otherwise H-covered Si(001)-2×1, band of the Si-H stretch of SiH bonded to B and two Si (one mode per cell) at the reacting site after the step BH3(g) → BH2* + H* (at the two atoms of one dimer (bare Si and bare Ge)), 2.4 nm² cell by rev-vdW-DF2 (remark: not checked against measurements; the product may have lower forms) -> infrared intensity (per cell, field normal to the surface) 8.5 km/mol
a-SiO2 (4.1 OH/nm²), band of the torsion of OH bonded to Si (2 modes per cell) at the reacting site before the step O-H* + O-MoCl4* → (O)2MoCl3* + HCl (earlier: MoCl5 binds at O-H and loses Cl as HCl), in-plane cell area of 1.5 nm² by rev-vdW-DF2 (remark: not checked against measurements; one small patch, and a learned potential made the glass) -> infrared intensity (per cell, field normal to the surface) 9.7 km/mol
hydroxylated monoclinic HfO2(-111), with 2.3 terminal OH and 2.3 bridging OH per nm², band of the rock of CH3 bonded to Si (mixed with the antisymmetric Si-C stretch of CH3 bonded to Si; the 2nd highest in wavenumber of 3 such; 2 modes per cell) at the reacting site after the step O-H* + SiMe3(NMe2) → O-SiMe3* + HNMe2, 1.3 nm² cell by DFT (PBEsol) (remark: not checked against measurements; the product may have lower forms; rough, from few k-points) -> infrared intensity (per cell, summed over both in-plane directions) 74 km/mol
hydrogen-terminated germanium (100)-(2×1) with one hydrogen atom at each end of every dimer, band of the symmetric C-H stretch of CH3 bonded to N (mixed with the C-H stretch of CH2 bonded to C and N; the higher in wavenumber of 2 such; one mode per cell) at the reacting site after the step Ge-H* + Hf(NEtMe)4 → Ge-Hf(NEtMe)3* + HNEtMe, in-plane cell area of 1.3 nm² by r2SCAN+rVV10 (remark: not checked against measurements; this method's intensities are noisy on Si and Ge, and weak ones by twofold or more; the product may have lower forms) -> infrared intensity (per cell, field normal to the surface) 0.0 km/mol
β-Si3N4(0001) (NH2: 6.0 nm⁻², NH: 6.0 nm⁻²), band of the symmetric N-H stretch of weakly hydrogen-bonded NH2 bonded to Si (9 modes per cell), in-plane cell area of 1.5 nm² by rev-vdW-DF2 (remark: not checked against measurements) -> infrared intensity (per cell, field normal to the surface) 0.7 km/mol
OH-terminated α-Al2O3(0001) with 15.3 bridging OH nm⁻², band of the Si-O stretch of O bonded to two Al and Si (one mode per cell) at the reacting site after the step O-H* + SiCl4 → O-SiCl3* + HCl, in-plane cell area of 1.4 nm² by DFT (PBEsol) (remark: not checked against measurements; the product may have lower forms) -> infrared intensity (per cell, field normal to the surface) 140 km/mol